Calculated properties

crystal  symmetry  case  method  remark  nearest H–B separation [Å]  shortest distance from H to any B site of the undistorted host lattice [Å]  site-to-site distance d for the H jump [Å]
hexagonal niobium diboride  P6/mmm, No. 191  migration of the H interstitial, highest saddle point along the three-dimensional migration path, H with 2 B in its first coordination shell  r2SCAN  the real crystal is probably full of vacancies, unlike this ideal one  1.29  1.17  1.32